First-principles data

rVV10 run on TiVPtSe6 in Cm finished: volume = 22.2 Å³ per atom
r2SCAN run on SrIrCuO5 in C2/c, neutral Ir vacancy, 32-atom cell (remark: doubtful: the cell, or its vacuum, may be too small for this result) finished: mean outward shift of the defect site's first shell of neighbours = 0.394 Å, largest shift of a host atom = 0.924 Å
PET-MAD-S 1.6 (machine-learned potential) run on La6Sb5Se in C2/m, Y(La) (site 1 of 2), 1 in 18 finished: substitution energy = 0.38 eV
r2SCAN run on NiPd3Fe2 in C2/m finished: lowest optical phonon at the zone centre (negative if imaginary) = 98.43 cm⁻¹
r2SCAN run on CuAu3 in P63/mmc, (10-10) facet, 9.7 Å film finished: surface energy = 0.98 J/m²
HISS run on Zn6Pt5 in Immm, O(i)^{0}, 33-atom cell finished: density of states within about 0.4 eV of the Fermi level = 0.187 states/eV per atom
AM05 run on PtCuSb in F-43m, (110) facet, 6.4 Å film (remark: doubtful) finished: work function = 4.61 eV
r2SCAN run on Ni2LaMgSi2 in C2/m, Zn(Ni), 1 in 8 finished: density of states within about 0.4 eV of the Fermi level = 0.539 states/eV per atom
LDA run on CaBa5 in Amm2, (010) facet, 8.5 Å film finished: density of states within about 0.2 eV of the Fermi level = 0.998 states/eV per atom
PBEsol run on Al2Cu8Pt3Co in Pm finished: density = 11.24 g/cm³, mean distance to the nearest neighbour = 2.524 Å, lattice constant a = 4.624 Å, lattice constant b = 2.681 Å, lattice constant c = 14.46 Å, β of the conventional cell = 96.23 °
WC run on InRbP in C2/m, (010) facet, 10.4 Å film (remark: doubtful: it includes the strain energy of another functional's geometry) finished: surface energy = 0.48 J/m²
LDA run on Ni3Ga2Al in P-3m1, (10-10) surface, 10.5 Å film (remark: doubtful: it includes the strain energy of another functional's geometry) finished: surface energy = 1.94 J/m²